Computed values

Compound	Case	Method	Remark	Zn 1s XPS binding energy shift (initial-state approximation) referenced to the mean of all Zn sites in the defect-free film [eV]	ΔEB(Zn 1s, initial state) with respect to the same site in the defect-free cell [eV]
InGaZnO₄ (amorphous, quench rate = 270 K/ps)	Zn atom (bonded to 5 O; to 4 O without the defect; 2.57 Å from the defect) at interstitial H (charge -1; as a hydroxyl; nearest metals Ga at 2.5 Å, Ga at 2.6 Å, Zn at 2.6 Å, In at 2.7 Å and Ga at 2.8 Å)	r2SCAN meta-GGA	not checked against measurements; a learned potential made the glass; it may ionize in a larger cell; metals trap two of the electrons, and in HSE06 such forms are almost never as stable as charge +1; includes a lasting rearrangement of the glass; without the cell's charged background, about 0.2 eV higher per unit of positive charge; with the core hole its sign may differ	0.34	0.23